Computed values

When the (112) facet of tetragonal WSi2, Si-terminated, with adsorbed SiH3 (in-plane cell area 1.24 nm²) is calculated with rev-vdW-DF2 (remark: not checked against measurements; the surface itself rearranges), the mean formation energy per adsorbate (8.0 per nm², against SiH4(g) and H2(g)) is -0.38 eV. We ran optB88-vdW//rev-vdW-DF2 on an atomic F adlayer on Mo/N-terminated β-Mo2N(001) (in-plane cell area 1.08 nm²) (remark: not checked against measurements; the surface itself rearranges; may be far too high, as forms that rebuild the surface were set aside) and found that its mean formation energy per adsorbate (22.2 per nm², against F2(g)) is -2.58 eV.